formula	symmetry	case	functional	remark	E_vac − E_F [eV]	measured
NiCuAl	I4mm	(110) surface, 4.1 Å film	LDA	-	4.72	-
Al3ZnCa3Ge2 (10-10)	P-62m, #189	slab thickness = 18.1 Å	r²SCAN+SOC	-	2.86	-
Zr5Al3	I4/mcm	(101) surface, 7.2 Å film	HSE06	-	3.78	Zr5Al3 (phase not stated): work function 3 eV (1550 K, approximate)
ZnCoIr2 (110)	P4mm, #99	slab thickness = 7.6 Å	HSE06	doubtful	4.89	-
Ag4YLa5 (110)	P4/mmm, #123	slab thickness = 10.6 Å	optB88-vdW	-	3.05	-
IrYCa (110)	F-43m, #216	slab thickness = 21.4 Å	PBEsol	-	3.09	-
Al5AgNi4 (110)	P4/mmm, #123	slab thickness = 8.1 Å	HSE06	-	4.71	-
ordered HfZr0.5Ti0.5N (010)	Amm2, #38	slab thickness = 11.2 Å	r²SCAN+SOC	-	3.64	-
SnZnAu2Sr (100)	I-4m2, #119	slab thickness = 8.8 Å	PBEsol	-	3.82	-
GaPdRhBa2 (101)	P4/nmm, #129	slab thickness = 8.5 Å	r²SCAN+SOC	-	2.69	-
Mo3Nb2Si10 (001)	Fmmm, #69	slab thickness = 11.4 Å	TM	-	3.77	-
rutile MoO2 (110)	P4_2/mnm, #136	slab thickness = 13.9 Å	HSE06	-	5.74	MoO2 (P21/c): work function 5.9 eV (photoemission spectroscopy)
AlTa2C (11-20)	R3m, #160	slab thickness = 7.7 Å	PBEsol	-	3.75	-
Sc2STe2	Cm, #8	isolated sheet, 2L	rev-vdW-DF2	-	5.15	-
InCuLu (10-10)	P-62m, #189	slab thickness = 18.9 Å	HSE06	-	3.58	-
Co2Ti3 (110)	P4/mmm, #123	slab thickness = 6.2 Å	PBEsol	-	4.08	-
FeBaSi3	-	thin (100)-oriented layer, roughly 8 angstroms thick, using the ordered phase's crystallographic axes, outermost iron atoms replaced by copper	r2SCAN	-	3.12	-
NiLaSiN (100)	P4/nmm, #129	slab thickness = 3.8 Å	r2SCAN	-	2.91	-
Zn2Co3Nb2 (11-20)	R-3m, #166	slab thickness = 10.5 Å	r2SCAN	-	4.34	-
VNb4C5	-	thin (110)-oriented layer, ≈9-Å-thick layer, film plane {321} in the underlying cubic frame, outermost Nb exchanged for Ta	TM	-	3.79	-
CuGdGe (11-20)	P6_3/mmc, #194	slab thickness = 6.3 Å	HSE06	-	4.11	-
Mn2GdSi2 (100)	I4/mmm, #139	slab thickness = 3.9 Å	PBEsol+SOC	-	4.15	-
InBa2O4 (100)	I4/mmm, #139	slab thickness = 10.5 Å	PBEsol	-	4.62	-
Ir2Nb2Mg (100)	P4/mbm, #127	slab thickness = 11.5 Å	r2SCAN	-	4.09	-